First-principles data

Compound & Symmetry & Method & Result \\
\hline
Bi$_2$AgSr & #129 & r2SCAN+rVV10 & zz component of the Sr electric-field-gradient tensor in its principal axis system 0.55 ×10²¹ V/m²; asymmetry parameter of the electric field gradient at Sr 0.00; absolute value of eQV_zz/h at the strontium nucleus 4.02 MHz; maximum strontium nuclear quadrupole resonance (NQR) frequency 0.671 MHz; zz component of the Ag electric-field-gradient tensor in its principal axis system 0.95 ×10²¹ V/m²; asymmetry parameter of the electric field gradient at Ag 0.00 \\
La$_4$Si$_2$Sb & #122 & r²SCAN & zz component of the Sb electric-field-gradient tensor in its principal axis system 7.18 ×10²¹ V/m²; asymmetry parameter of the electric field gradient at Sb 0.00; absolute value of eQV_zz/h at the antimony nucleus 94.3 MHz; maximum antimony nuclear quadrupole resonance (NQR) frequency 28.3 MHz \\
Au$_3$PdSr$_2$Ge$_4$ & #115 & r²SCAN & zz component of the Sr electric-field-gradient tensor in its principal axis system 1.31 ×10²¹ V/m²; asymmetry parameter of the electric field gradient at Sr 0.13; absolute value of eQV_zz/h at the strontium nucleus 9.65 MHz; maximum strontium nuclear quadrupole resonance (NQR) frequency 1.61 MHz; zz component of the Pd electric-field-gradient tensor in its principal axis system 2.70 ×10²¹ V/m²; asymmetry parameter of the electric field gradient at Pd 0.00 \\
GaAu$_6$AgSr$_2$ & #12 & r²SCAN & zz component of the Sr electric-field-gradient tensor in its principal axis system 0.98 ×10²¹ V/m²; asymmetry parameter of the electric field gradient at Sr 0.17; absolute value of eQV_zz/h at the strontium nucleus 7.23 MHz; maximum strontium nuclear quadrupole resonance (NQR) frequency 1.20 MHz; zz component of the Ag electric-field-gradient tensor in its principal axis system -12.5 ×10²¹ V/m²; asymmetry parameter of the electric field gradient at Ag 0.38 \\
InAl4Sb5 & Imm2 & r2SCAN+rVV10 & zz component of the In electric-field-gradient tensor in its principal axis system 1.03 ×10²¹ V/m²; asymmetry parameter of the electric field gradient at In 0.92; absolute value of eQV_zz/h at the indium nucleus 19.2 MHz; maximum indium nuclear quadrupole resonance (NQR) frequency 2.97 MHz \\
Ga$_2$Ir$_3$Ca & #191 & r²SCAN & zz component of the Ca electric-field-gradient tensor in its principal axis system 0.16 ×10²¹ V/m²; asymmetry parameter of the electric field gradient at Ca 0.00; absolute value of eQV_zz/h at the calcium nucleus 0.157 MHz; maximum calcium nuclear quadrupole resonance (NQR) frequency 0.034 MHz; zz component of the Ga electric-field-gradient tensor in its principal axis system -9.75 ×10²¹ V/m²; asymmetry parameter of the electric field gradient at Ga 0.00 \\
ScSbTe & I4/mmm & r2SCAN+rVV10 & zz component of the Sc electric-field-gradient tensor in its principal axis system -0.45 ×10²¹ V/m²; asymmetry parameter of the electric field gradient at Sc 0.00; absolute value of eQV_zz/h at the scandium nucleus 2.39 MHz; maximum scandium nuclear quadrupole resonance (NQR) frequency 0.511 MHz; zz component of the Sb electric-field-gradient tensor in its principal axis system -32.8 ×10²¹ V/m²; asymmetry parameter of the electric field gradient at Sb 0.08 \\
SnGaRh$_2$La & #129 & r²SCAN & zz component of the La electric-field-gradient tensor in its principal axis system -1.83 ×10²¹ V/m²; asymmetry parameter of the electric field gradient at La 0.00; absolute value of eQV_zz/h at the lanthanum nucleus 9.10 MHz; maximum lanthanum nuclear quadrupole resonance (NQR) frequency 1.95 MHz; zz component of the Ga electric-field-gradient tensor in its principal axis system 2.43 ×10²¹ V/m²; asymmetry parameter of the electric field gradient at Ga 0.00 \\
In$_3$Y$_{10}$Te$_3$ & #189 & r²SCAN & zz component of the In electric-field-gradient tensor in its principal axis system 8.06 ×10²¹ V/m²; asymmetry parameter of the electric field gradient at In 0.14; absolute value of eQV_zz/h at the indium nucleus 150 MHz; maximum indium nuclear quadrupole resonance (NQR) frequency 25.0 MHz; zz component of the Te electric-field-gradient tensor in its principal axis system -2.98 ×10²¹ V/m²; asymmetry parameter of the electric field gradient at Te 0.83 \\
PaVO5 & C2/c & r²SCAN & zz component of the Pa electric-field-gradient tensor in its principal axis system -13.9 ×10²¹ V/m²; asymmetry parameter of the electric field gradient at Pa 0.82; zz component of the V electric-field-gradient tensor in its principal axis system -1.53 ×10²¹ V/m²; asymmetry parameter of the electric field gradient at V 0.09; absolute value of eQV_zz/h at the vanadium nucleus 1.92 MHz; maximum vanadium nuclear quadrupole resonance (NQR) frequency 0.411 MHz \\
Gd$_2$CaB$_{10}$O$_{19}$ & #5 & r²SCAN & zz component of the Ca electric-field-gradient tensor in its principal axis system -3.81 ×10²¹ V/m²; asymmetry parameter of the electric field gradient at Ca 0.24; absolute value of eQV_zz/h at the calcium nucleus 3.75 MHz; maximum calcium nuclear quadrupole resonance (NQR) frequency 0.800 MHz; zz component of the Gd electric-field-gradient tensor in its principal axis system -15.2 ×10²¹ V/m²; asymmetry parameter of the electric field gradient at Gd 0.40 \\
Pb4Sn2Ta2O13 & Imm2 & r²SCAN & zz component of the Sn electric-field-gradient tensor in its principal axis system -5.77 ×10²¹ V/m²; asymmetry parameter of the electric field gradient at Sn 0.55; zz component of the Ta electric-field-gradient tensor in its principal axis system 9.59 ×10²¹ V/m²; asymmetry parameter of the electric field gradient at Ta 0.41; absolute value of eQV_zz/h at the tantalum nucleus 735 MHz; maximum tantalum nuclear quadrupole resonance (NQR) frequency 155 MHz \\
PuCuSr$_2$S$_5$ & #36 & r²SCAN & zz component of the Cu electric-field-gradient tensor in its principal axis system -5.39 ×10²¹ V/m²; asymmetry parameter of the electric field gradient at Cu 0.80; absolute value of eQV_zz/h at the copper nucleus 28.7 MHz; maximum copper nuclear quadrupole resonance (NQR) frequency 15.8 MHz \\
CuAgSe$_4$ & #13 & r²SCAN & zz component of the Ag electric-field-gradient tensor in its principal axis system -5.35 ×10²¹ V/m²; asymmetry parameter of the electric field gradient at Ag 0.49; zz component of the Cu electric-field-gradient tensor in its principal axis system -1.87 ×10²¹ V/m²; asymmetry parameter of the electric field gradient at Cu 0.79; absolute value of eQV_zz/h at the copper nucleus 9.93 MHz; maximum copper nuclear quadrupole resonance (NQR) frequency 5.45 MHz \\
Mn2(PO4)3 & R-3 & r2SCAN+U & zz component of the P electric-field-gradient tensor in its principal axis system 1.29 ×10²¹ V/m²; asymmetry parameter of the electric field gradient at P 0.51 \\
Ni$_2$ScCaAs$_2$ & #194 & r²SCAN & zz component of the Ca electric-field-gradient tensor in its principal axis system -0.55 ×10²¹ V/m²; asymmetry parameter of the electric field gradient at Ca 0.00; absolute value of eQV_zz/h at the calcium nucleus 0.541 MHz; maximum calcium nuclear quadrupole resonance (NQR) frequency 0.116 MHz; zz component of the Sc electric-field-gradient tensor in its principal axis system 1.89 ×10²¹ V/m²; asymmetry parameter of the electric field gradient at Sc 0.00 \\
CrLiFr$_2$Cl$_6$ & #164 & r2SCAN+U+rVV10 & zz component of the Cr electric-field-gradient tensor in its principal axis system -0.076 ×10²¹ V/m²; asymmetry parameter of the electric field gradient at Cr 0.01; absolute value of eQV_zz/h at the chromium nucleus 0.276 MHz; maximum chromium nuclear quadrupole resonance (NQR) frequency 0.138 MHz; zz component of the Cl electric-field-gradient tensor in its principal axis system 11.3 ×10²¹ V/m²; asymmetry parameter of the electric field gradient at Cl 0.24 \\
ZrY & #57 & r²SCAN & zz component of the Y electric-field-gradient tensor in its principal axis system 3.69 ×10²¹ V/m²; asymmetry parameter of the electric field gradient at Y 0.98; zz component of the Zr electric-field-gradient tensor in its principal axis system 3.31 ×10²¹ V/m²; asymmetry parameter of the electric field gradient at Zr 0.51; absolute value of eQV_zz/h at the zirconium nucleus 14.1 MHz; maximum zirconium nuclear quadrupole resonance (NQR) frequency 4.04 MHz \\
Ti$_2$BiRbO$_6$ & #15 & r²SCAN & zz component of the Rb electric-field-gradient tensor in its principal axis system 5.06 ×10²¹ V/m²; asymmetry parameter of the electric field gradient at Rb 0.80; absolute value of eQV_zz/h at the rubidium nucleus 16.3 MHz; maximum rubidium nuclear quadrupole resonance (NQR) frequency 9.00 MHz; zz component of the Bi electric-field-gradient tensor in its principal axis system -47.5 ×10²¹ V/m²; asymmetry parameter of the electric field gradient at Bi 0.21 \\
Zn$_2$MgS$_3$ & #36 & r²SCAN & zz component of the Mg electric-field-gradient tensor in its principal axis system 0.121 ×10²¹ V/m²; asymmetry parameter of the electric field gradient at Mg 0.09; absolute value of eQV_zz/h at the magnesium nucleus 0.580 MHz; maximum magnesium nuclear quadrupole resonance (NQR) frequency 0.174 MHz; zz component of the Zn electric-field-gradient tensor in its principal axis system 0.092 ×10²¹ V/m²; asymmetry parameter of the electric field gradient at Zn 0.38 \\
Ta$_5$Zr & #65 & r²SCAN & zz component of the Zr electric-field-gradient tensor in its principal axis system 3.70 ×10²¹ V/m²; asymmetry parameter of the electric field gradient at Zr 0.80; absolute value of eQV_zz/h at the zirconium nucleus 15.8 MHz; maximum zirconium nuclear quadrupole resonance (NQR) frequency 4.31 MHz \\
Cu$_4$ScSi$_2$ & #166 & r²SCAN & zz component of the Sc electric-field-gradient tensor in its principal axis system -1.81 ×10²¹ V/m²; asymmetry parameter of the electric field gradient at Sc 0.00; absolute value of eQV_zz/h at the scandium nucleus 9.61 MHz; maximum scandium nuclear quadrupole resonance (NQR) frequency 2.06 MHz; zz component of the Si electric-field-gradient tensor in its principal axis system -0.02 ×10²¹ V/m² \\
Li$_{13}$P$_4$N$_{10}$Br$_3$ & #225 & r²SCAN & zz component of the P electric-field-gradient tensor in its principal axis system -5.61 ×10²¹ V/m²; asymmetry parameter of the electric field gradient at P 0.00; zz component of the Br electric-field-gradient tensor in its principal axis system -8.65 ×10²¹ V/m²; asymmetry parameter of the electric field gradient at Br 0.00; absolute value of eQV_zz/h at the bromine nucleus 64.6 MHz; maximum bromine nuclear quadrupole resonance (NQR) frequency 32.3 MHz \\
Sc7C2Sb3 & Cmmm & r²SCAN & zz component of the C electric-field-gradient tensor in its principal axis system 0.48 ×10²¹ V/m²; asymmetry parameter of the electric field gradient at C 0.80 \\
TaPbS$_2$ & #194 & r²SCAN & zz component of the S electric-field-gradient tensor in its principal axis system 0.99 ×10²¹ V/m²; asymmetry parameter of the electric field gradient at S 0.00; absolute value of eQV_zz/h at the sulfur nucleus 1.66 MHz; maximum sulfur nuclear quadrupole resonance (NQR) frequency 0.831 MHz \\
Rh5Sn & Cmmm & r²SCAN & zz component of the Sn electric-field-gradient tensor in its principal axis system 1.58 ×10²¹ V/m²; asymmetry parameter of the electric field gradient at Sn 0.63 \\
C$_{17}$H$_{13}$BF$_4$N$_2$O$_3$ & #2 & r2SCAN+rVV10 & zz component of the B electric-field-gradient tensor in its principal axis system 0.144 ×10²¹ V/m²; asymmetry parameter of the electric field gradient at B 0.98; absolute value of eQV_zz/h at the boron nucleus 0.141 MHz; maximum boron nuclear quadrupole resonance (NQR) frequency 0.081 MHz \\
Zn$_4$VSc & #216 & r²SCAN & zz component of the Sc electric-field-gradient tensor in its principal axis system 0.00 ×10²¹ V/m²; zz component of the V electric-field-gradient tensor in its principal axis system 0.00 ×10²¹ V/m²; zz component of the Zn electric-field-gradient tensor in its principal axis system 1.19 ×10²¹ V/m²; asymmetry parameter of the electric field gradient at Zn 0.00; absolute value of eQV_zz/h at the zinc nucleus 3.52 MHz; maximum zinc nuclear quadrupole resonance (NQR) frequency 1.06 MHz \\
K3InP2 & Ibam & r2SCAN+rVV10 & zz component of the In electric-field-gradient tensor in its principal axis system 0.42 ×10²¹ V/m²; asymmetry parameter of the electric field gradient at In 0.08; absolute value of eQV_zz/h at the indium nucleus 7.76 MHz; maximum indium nuclear quadrupole resonance (NQR) frequency 1.29 MHz; zz component of the P electric-field-gradient tensor in its principal axis system -6.58 ×10²¹ V/m²; asymmetry parameter of the electric field gradient at P 0.07 \\
Na2SiO2(OH)2·4H2O & P-1 & r2SCAN+rVV10 & zz component of the Si electric-field-gradient tensor in its principal axis system -2.97 ×10²¹ V/m²; asymmetry parameter of the electric field gradient at Si 0.55 \\
HfTiPd4Zn2 & P4/mmm & r²SCAN & zz component of the Hf electric-field-gradient tensor in its principal axis system 0.12 ×10²¹ V/m²; asymmetry parameter of the electric field gradient at Hf 0.00; absolute value of eQV_zz/h at the hafnium nucleus 9.61 MHz; maximum hafnium nuclear quadrupole resonance (NQR) frequency 2.06 MHz; zz component of the Ti electric-field-gradient tensor in its principal axis system 0.29 ×10²¹ V/m²; asymmetry parameter of the electric field gradient at Ti 0.00 \\
SnAg$_4$Pd & #12 & r²SCAN & zz component of the Pd electric-field-gradient tensor in its principal axis system 4.03 ×10²¹ V/m²; asymmetry parameter of the electric field gradient at Pd 0.38; absolute value of eQV_zz/h at the palladium nucleus 64.4 MHz; maximum palladium nuclear quadrupole resonance (NQR) frequency 18.8 MHz; zz component of the Sn electric-field-gradient tensor in its principal axis system -8.38 ×10²¹ V/m²; asymmetry parameter of the electric field gradient at Sn 0.09 \\